First-principles data

| compound | space group | case | functional | remark | result |
|---|---|---|---|---|---|
| SrCo2Ga2 | I4/mmm | neutral Co-on-Ga antisite, 25-atom cell | HSE06 | - | density of states within about 0.4 eV of the Fermi energy 0.335 states/eV per atom; spin polarisation of the electronic states near the Fermi level 10.25 %; net spin magnetic moment per cell 17.94 μB; maximum site-projected spin moment 1.930 μB |
| Mn12SiGe3 | Pm-3m | - | MACE-MPA-0 (machine-learned potential) | - | transverse elastic wave velocity in the polycrystal 2.869 km s⁻¹; θD^el 419.2 K |
| Ti5RuAlC3 | R3m | Si substituting for C (site 3 of 3), 1 in 12 | optPBE-vdW | - | density of states within about 0.4 eV of the Fermi energy 0.496 states/eV per atom |
| Ti-In-Al compound Ti3InAl2 | P4/mmm, #123 | (110) face, 6.1 Å film | HSE06 | - | electron work function 4.2 eV |
| La2PdCuGe2 (lanthanum palladium copper germanide) | P-6m2, #187 | (11-20) face, 6.4 Å film | r2SCAN | - | mean nearest-neighbour (NN) spacing 2.645 Å; distance between the top and bottom atomic planes of the slab 4.640 Å; minimum atomic pair distance r_min 2.367 Å |
| LaAgOSe | P4/nmm | - | TASK | - | electron effective mass m* 0.36 m0 |
| gallium(I) chloride (GaCl) | C2/m, #12 | - | LDA | - | directionally averaged hole effective mass (harmonic mean) 0.129 m0 |
| In2PBi | I-42d | Sn substituting for Bi, 1 in 8 | HSE06 | doubtful | net spin magnetic moment per cell 0.250 μB; maximum site-projected spin moment 0.043 μB |
| Ti2TeSe6 | C2/m, #12 | nanosheet, 2 layers | r2SCAN+D3(BJ) | - | ionization potential 5.5 eV |
| Rb2CdZn2S4 | C2/m | neutral Cd-on-Zn antisite, 36-atom cell, from the pure elements | vdW-DF | doubtful: it includes the strain energy of another functional's geometry | defect formation enthalpy ΔHf 0.6 eV |
| HfNbTe4 (hafnium niobium telluride) | P-3m1, #164 | - | vdW-DF3-opt2 | - | density of states within about 0.4 eV of the Fermi energy 0.484 states/eV per atom |
| Rb2CuAuCl6 (rubidium copper gold chloride) | I4/mmm, #139 | - | r2SCAN+D3(BJ) | doubtful: the gap is so narrow that the bands may be inverted | directionally averaged hole effective mass (harmonic mean) 0.281 m0 |
| Mg-Mn-Ni compound Mg2MnNi3 | P6_3/mmc, #194 | (10-10) face, 12.7 Å film | HSE06 | - | density of states within about 0.2 eV of the Fermi energy 0.297 states/eV per atom; spin polarisation of the electronic states near the Fermi level -11.28 %; maximum site-projected spin moment 3.897 μB |
| Cr3Ir | Pm-3n | Ta substituting for Cr, 1 in 24 | HSE06 | - | substitution energy E_sub -1.7 eV |
| Zr-Ir-Ga compound ZrIrGa2 | Cmcm, #63 | (110) face, 7.7 Å film | HSE06 | - | calculated Eg 0.0 eV |
| Mg-La-Ir-Rh compound Mg4La2IrRh | Amm2, #38 | Ca(Mg) (next to 2 Ir, 5 La, 4 Mg and 1 Rh), 1 in 12 | SCAN+rVV10 | - | density of states within about 0.4 eV of the Fermi energy 0.609 states/eV per atom |
| SrYGa4 | I-4m2 | La substituting for Sr, 1 in 5 | r2SCAN | - | substitution energy E_sub -0.9 eV |
| Sb6Se4Te5 | C2/m, #12 | Cl(Se) (3-fold site), 1 in 12 | LDA | doubtful: it includes the strain energy of another functional's geometry | substitution energy E_sub -0.4 eV |
| zinc tin trioxide (ZnSnO3) | R32, #155 | Ge(Sn), 25% Ge | HSE06 | - | cell parameter a 5.207 Å; length of lattice vector c 14.01 Å; average distance from the impurity site to the 6 nearest atoms 1.925 Å; ΔV_atom/V_atom -3.571 % |
| potassium metaplumbate (K2PbO3) | Cmc2_1, #36 | N(O) (next to 2 Pb), 1 in 18 | HSE06 | - | calculated largest energy gap near the Fermi level 2.465 eV; calculated HOMO-LUMO gap 2.465 eV; net spin magnetic moment per cell 1 μB; maximum site-projected spin moment 0.850 μB |
| Ti2CrCN2 | Immm, #71 | - | PBEsol | - | density of states within about 0.4 eV of the Fermi energy 0.439 states/eV per atom; spin polarisation of the electronic states near the Fermi level 17.95 %; maximum site-projected spin moment 1.773 μB |
| RbUAuSe3 (rubidium uranium gold selenide) | Cmcm, #63 | (110) face, 7.9 Å film | PBEsol | - | electron work function 4.0 eV |
| Ca-Pd-In-Sn compound Ca2Pd4InSn | P-3m1, #164 | (10-10) face, 11.8 Å film | SevenNet-l3i5 (machine-learned potential) | - | surface energy per unit area 0.9 J m⁻² |
| W-Pd-Cu compound WPd5Cu4 | P4/mmm, #123 | (110) face, 3.9 Å film | optB88-vdW | - | electron work function 5.1 eV |